hydrogenated amorphous silicon carbonitride (SiCN:H) with 39% H (modelled as Si36N22C28H54), reaction Si-H + H2O → Si-OH + H2 of one molecule with one Si-H bond, at one 1.49 Å bond picked for a low transition state, with the attacked Si bonded to 1 H, 2 N and 1 C, and the leaving H to 1 Si, at the transition state
functional: r²SCAN+rVV10
remark: the glass is a bond-switching model; other bonds change too
Bader charge of the attacked Si: 2.82 e
Bader charge of the leaving H: -0.02 e
Bader charge of the molecule's O: -1.40 e
Bader charge of the transferred H: 0.02 e

non-crystalline SiC hydrogenated to 42 at.% H (cell formula Si40C44H60), reaction Si-C + HF → Si-F + H-C of one molecule with one Si-C bond, at one 1.9 Å bond picked for a low transition state, with the attacked Si bonded to 4 C, and the leaving C to 4 Si at angles of 84°, 104° and 136° to the bond, with the molecule beside it, before it reacts
functional: r²SCAN+rVV10
remark: the glass is a bond-switching model
Bader charge of the attacked Si: 2.78 e
Bader charge of the leaving C: -2.70 e
Bader charge of the molecule's F: -0.79 e
Bader charge of the transferred H: 0.71 e

organosilicate glass (SiCOH) in porous form (methyl:Si = 2:3, cell formula Si27C18O45H54), reaction Si-O + NH3 → Si-NH2 + H-O of one molecule with one Si-O bond, before the reactant molecule is introduced, at a 1.63 Å bond chosen as representative, target Si bound to 4 O, leaving-group O shared by 2 Si with a bridging angle of 137°
functional: r²SCAN+rVV10
remark: the glass is a bond-switching model
Bader charge of the attacked Si: 3.27 e
Bader charge of the leaving O: -1.64 e